DFT results

beta-Ga₂O₃ (space group C2/m, no. 12)
functional: DFT-r2SCAN
E_F − E_V at the p-type doping limit: 1.01 eV
depth of the n-type pinning level below the bottom of the conduction band: -0.96 eV